Computed values

[r2SCAN+rVV10] Ta₈Zn(301) surface in I4/mmm: work function = 4.9 eV
[DFT (r2SCAN)] Dy₂Rh₃Si(112̄3) surface in R3̄m: work function = 3.8 eV
[DFT (r2SCAN)] niobium(III) oxide(201) surface in C2/c: work function = 4.5 eV
[DFT (r2SCAN)] ZrNbN(111) surface in P4/nmm: work function = 3.0 eV
[DFT (r2SCAN)] HfVTc(211) surface in Imma: work function = 3.9 eV
[DFT (r2SCAN)] TiTaRe2 in Fm-3m, (221) surface: work function = 4.2 eV
[DFT (r2SCAN)] Sc₃MgN(210) surface in Pm3̄m: work function = 3.0 eV
[DFT (r2SCAN)] monoclinic Nb₆C₅(131) surface: work function = 3.7 eV